Calculated properties

Compound & Symmetry & Theory & Result \\
\hline
C$_{16}$H$_{11}$N$_5$O$_7$ & P$\bar{1}$ & r2SCAN+rVV10 & N 2p orbital occupancy per atom 2.5; centroid of the occupied N 2p PDOS (E$_{VBM}$ = 0) -6.55 eV \\
MnRhTaO6 & P42nm & r2SCAN+U & Mn 3d orbital occupancy per atom 4.8; centroid of the occupied Mn 3d PDOS (E$_{VBM}$ = 0) -4.99 eV; Rh 4d orbital occupancy per atom 7.2; centroid of the occupied Rh 4d PDOS (E$_{VBM}$ = 0) -2.57 eV; Ta 5d orbital occupancy per atom 2.3; centroid of the occupied Ta 5d PDOS (E$_{VBM}$ = 0) -5.18 eV \\
C$_6$H$_8$O$_2$ & C2/m & r2SCAN+rVV10 & C 2p orbital occupancy per atom 2.7; centroid of the occupied C 2p PDOS (E$_{VBM}$ = 0) -4.64 eV; H 1s orbital occupancy per atom 0.7; centroid of the occupied H 1s PDOS (E$_{VBM}$ = 0) -5.37 eV; O 2p orbital occupancy per atom 4.4; centroid of the occupied O 2p PDOS (E$_{VBM}$ = 0) -3.24 eV \\
Cs2ReI4Cl2 & C2/m & r2SCAN+rVV10 & Cl 3p orbital occupancy per atom 5.5; centroid of the occupied Cl 3p PDOS (E$_{VBM}$ = 0) -2.85 eV \\
Mg$_3$Al & I4/mmm & r2SCAN & Al 3p orbital occupancy per atom 3.5; Al 3p-band center vs. E$_F$ (occupied states) -2.59 eV \\
Rb3NaMn2Br9 & P-3m1 & r2SCAN+U+rVV10 & Rb 4p orbital occupancy per atom 6.0; Rb 4p-band center vs. E$_F$ (occupied states) -9.84 eV; Mn 3d orbital occupancy per atom 5.2; Mn 3d-band center vs. E$_F$ (occupied states) -3.88 eV; Br 4p orbital occupancy per atom 5.6; Br 4p-band center vs. E$_F$ (occupied states) -1.90 eV \\
Sc$_2$Zr$_4$Ga$_3$N$_3$ & C2/c & r2SCAN & Ga 4p orbital occupancy per atom 2.2; Ga 4p-band center vs. E$_F$ (occupied states) -2.17 eV; N 2p orbital occupancy per atom 4.1; N 2p-band center vs. E$_F$ (occupied states) -4.92 eV \\
Ba$_2$AgNpSe$_5$ & Cmc2$_1$ & r2SCAN+rVV10 & Ag 4d orbital occupancy per atom 9.7; centroid of the occupied Ag 4d PDOS (E$_{VBM}$ = 0) -3.75 eV; Ba 5p orbital occupancy per atom 6.0; centroid of the occupied Ba 5p PDOS (E$_{VBM}$ = 0) -12.52 eV; Np 6d orbital occupancy per atom 2.5; Np 5f orbital occupancy per atom 4.0 \\
Cu$_{10}$ZnFe$_4$Sn$_5$S$_{20}$ & I$\bar{4}$2m & r2SCAN & Sn 5s orbital occupancy per atom 1.3; centroid of the occupied Sn 5s PDOS (E$_{VBM}$ = 0) -8.95 eV; Sn 5p orbital occupancy per atom 2.0; S 3p orbital occupancy per atom 4.8; centroid of the occupied S 3p PDOS (E$_{VBM}$ = 0) -4.31 eV \\
YNi$_4$Au$_3$O$_{12}$ & Im$\bar{3}$ & r2SCAN+U & Y 4d orbital occupancy per atom 1.1; Y 4d-band center vs. E$_F$ (occupied states) -3.38 eV; Ni 3d orbital occupancy per atom 8.1; Ni 3d-band center vs. E$_F$ (occupied states) -3.58 eV; Au 5d orbital occupancy per atom 8.7; Au 5d-band center vs. E$_F$ (occupied states) -3.84 eV \\
AgPuH2Cl8 & P-1 & r2SCAN+rVV10 & Ag 4d orbital occupancy per atom 9.6; centroid of the occupied Ag 4d PDOS (E$_{VBM}$ = 0) -3.00 eV; Pu 6d orbital occupancy per atom 2.3; Pu 5f orbital occupancy per atom 4.9; centroid of the occupied Pu 5f PDOS (E$_{VBM}$ = 0) -1.06 eV; H 1s orbital occupancy per atom 0.4 \\
C12H18O2S & C2 & r2SCAN+rVV10 & C 2p orbital occupancy per atom 3.0; centroid of the occupied C 2p PDOS (E$_{VBM}$ = 0) -4.48 eV; H 1s orbital occupancy per atom 0.7; centroid of the occupied H 1s PDOS (E$_{VBM}$ = 0) -5.15 eV; O 2p orbital occupancy per atom 4.8; centroid of the occupied O 2p PDOS (E$_{VBM}$ = 0) -3.01 eV \\
KBaYSi$_2$O$_7$ & P2$_1$/c & r2SCAN & Si 3p orbital occupancy per atom 0.9; centroid of the occupied Si 3p PDOS (E$_{VBM}$ = 0) -3.55 eV; O 2p orbital occupancy per atom 5.2; centroid of the occupied O 2p PDOS (E$_{VBM}$ = 0) -1.92 eV \\
MgZn$_2$Cr$_3$O$_8$ & R$\bar{3}$m & r2SCAN+U & Zn 3d orbital occupancy per atom 9.9; Zn 3d-band center vs. E$_F$ (occupied states) -5.19 eV; Cr 3d orbital occupancy per atom 4.0; Cr 3d-band center vs. E$_F$ (occupied states) -2.61 eV; O 2p orbital occupancy per atom 5.1; O 2p-band center vs. E$_F$ (occupied states) -3.67 eV \\
Pb$_3$S$_2$Cl$_2$ & C2/m & r2SCAN+rVV10 & Pb 6s orbital occupancy per atom 1.9; centroid of the occupied Pb 6s PDOS (E$_{VBM}$ = 0) -6.91 eV; Pb 6p orbital occupancy per atom 1.4; S 3p orbital occupancy per atom 4.7; centroid of the occupied S 3p PDOS (E$_{VBM}$ = 0) -1.91 eV; Cl 3p orbital occupancy per atom 5.5 \\
Hf2TiZnN & P4/mmm & r2SCAN & N 2p orbital occupancy per atom 4.1; N 2p-band center vs. E$_F$ (occupied states) -5.69 eV \\
Na$_4$ThW$_4$O$_{16}$ & I4$_1$/a & r2SCAN & O 2p orbital occupancy per atom 4.8; centroid of the occupied O 2p PDOS (E$_{VBM}$ = 0) -1.73 eV \\
Nb$_3$InB$_2$ & P6$_3$/mmc & r2SCAN & Nb 4d orbital occupancy per atom 4.1; Nb 4d-band center vs. E$_F$ (occupied states) -2.61 eV; In 5s orbital occupancy per atom 1.1; In 5s-band center vs. E$_F$ (occupied states) -5.38 eV; In 5p orbital occupancy per atom 2.1; In 5p-band center vs. E$_F$ (occupied states) -2.62 eV \\
Ca$_2$Ir$_2$Zn$_3$In & Cm & r2SCAN & Ir 5d orbital occupancy per atom 8.7; Ir 5d-band center vs. E$_F$ (occupied states) -2.25 eV; Zn 3d orbital occupancy per atom 10; Zn 3d-band center vs. E$_F$ (occupied states) -7.21 eV; In 5s orbital occupancy per atom 1.5; In 5s-band center vs. E$_F$ (occupied states) -5.88 eV \\
ZrV$_2$Ru$_5$B$_2$ & P4/mbm & r2SCAN & B 2p orbital occupancy per atom 2.4; B 2p-band center vs. E$_F$ (occupied states) -4.51 eV \\
BaAu$_2$In & R$\bar{3}$m & r2SCAN & In 5p orbital occupancy per atom 2.6; In 5p-band center vs. E$_F$ (occupied states) -2.83 eV \\
BiAsTe$_3$ & P2$_1$/m & r2SCAN+rVV10 & Bi 6s orbital occupancy per atom 2.0; centroid of the occupied Bi 6s PDOS (E$_{VBM}$ = 0) -10.82 eV; Bi 6p orbital occupancy per atom 2.6; centroid of the occupied Bi 6p PDOS (E$_{VBM}$ = 0) -3.63 eV; As 4s orbital occupancy per atom 1.9; centroid of the occupied As 4s PDOS (E$_{VBM}$ = 0) -10.47 eV \\
YMo$_2$Ga$_4$ & I4/mmm & r2SCAN & Y 4d orbital occupancy per atom 2.2; Y 4d-band center vs. E$_F$ (occupied states) -2.85 eV; Mo 4d orbital occupancy per atom 5.4; Mo 4d-band center vs. E$_F$ (occupied states) -2.43 eV; Ga 4s orbital occupancy per atom 1.0; Ga 4s-band center vs. E$_F$ (occupied states) -7.46 eV \\
TaAl & Cmmm & r2SCAN & Ta 5d orbital occupancy per atom 4.2; Ta 5d-band center vs. E$_F$ (occupied states) -2.45 eV; Al 3p orbital occupancy per atom 2.2; Al 3p-band center vs. E$_F$ (occupied states) -3.79 eV \\
Y$_3$N$_2$S & P$\bar{3}$m1 & r2SCAN & Y 4d orbital occupancy per atom 1.6; Y 4d-band center vs. E$_F$ (occupied states) -3.73 eV; N 2p orbital occupancy per atom 4.2; N 2p-band center vs. E$_F$ (occupied states) -3.78 eV; S 3p orbital occupancy per atom 4.7; S 3p-band center vs. E$_F$ (occupied states) -4.98 eV \\
Fr$_2$RbYCl$_6$ & Fm$\bar{3}$m & r2SCAN+rVV10 & Rb 4p orbital occupancy per atom 6.0; centroid of the occupied Rb 4p PDOS (E$_{VBM}$ = 0) -7.95 eV; Y 4d orbital occupancy per atom 1.7; Cl 3p orbital occupancy per atom 5.6; centroid of the occupied Cl 3p PDOS (E$_{VBM}$ = 0) -0.80 eV \\
Nb$_2$Pd$_9$Bi & P4/mmm & r2SCAN & Bi 6p orbital occupancy per atom 3.3; Bi 6p-band center vs. E$_F$ (occupied states) -3.81 eV \\
Y2HfNiCu2Al3 & Amm2 & r2SCAN & Y 4d orbital occupancy per atom 2.2; Y 4d-band center vs. E$_F$ (occupied states) -2.11 eV; Hf 5d orbital occupancy per atom 3.0; Hf 5d-band center vs. E$_F$ (occupied states) -2.10 eV; Ni 3d orbital occupancy per atom 8.9; Ni 3d-band center vs. E$_F$ (occupied states) -2.10 eV \\
SrCoC & P21/c & r2SCAN & Co 3d orbital occupancy per atom 7.9; Co 3d-band center vs. E$_F$ (occupied states) -2.15 eV; C 2p orbital occupancy per atom 3.6; C 2p-band center vs. E$_F$ (occupied states) -3.78 eV \\
Ba2Au4InAl3 & P-4m2 & r2SCAN & Ba 5p orbital occupancy per atom 6.0; Ba 5p-band center vs. E$_F$ (occupied states) -13.48 eV; Au 5d orbital occupancy per atom 9.6; Au 5d-band center vs. E$_F$ (occupied states) -5.04 eV; In 5s orbital occupancy per atom 1.4; In 5s-band center vs. E$_F$ (occupied states) -5.46 eV \\
Ti$_6$NiSn$_2$ & P$\bar{6}$2m & r2SCAN & Ti 3d orbital occupancy per atom 2.9; Ti 3d-band center vs. E$_F$ (occupied states) -1.40 eV; Ni 3d orbital occupancy per atom 8.7; Ni 3d-band center vs. E$_F$ (occupied states) -2.92 eV; Sn 5s orbital occupancy per atom 1.4; Sn 5s-band center vs. E$_F$ (occupied states) -8.05 eV \\
PdN$_4$H$_{12}$I$_8$ & P2$_1$/m & r2SCAN+rVV10 & I 5p orbital occupancy per atom 5.1; centroid of the occupied I 5p PDOS (E$_{VBM}$ = 0) -1.76 eV \\